DFT results

At the TASK level, an O vacancy with added 2 H near the interface of amorphous Al2O3 on amorphous InGaZnO4 (2.0 Å into the amorphous Al2O3 from interface 1) (remark: one site in one model; shallow levels aren't counted; the passivant doesn't stay bonded at the defect; includes a wider rearrangement of the stack; its depth differs with its charge) shows a lowest-formation-energy charge state with the Fermi level at the valence band edge of amorphous InGaZnO4 of 4 e and a stable charge state with the Fermi level at the conduction band minimum of a-InGaZnO4 of 2 e. At the HSE06 level, near-interfacial V_O defect with one H atom added, a-SiO2 on a-InGaZnO4 (depth in a-SiO2 = 5.6 Å, relative to interface 1) (remark: one site in one model; shallow levels aren't counted; the passivant doesn't stay bonded at the defect; its depth differs with its charge) shows a lowest-formation-energy charge state with the Fermi level at the valence band edge of amorphous InGaZnO4 of 3 e and a stable charge state with the Fermi level at the conduction band minimum of a-InGaZnO4 of 1 e.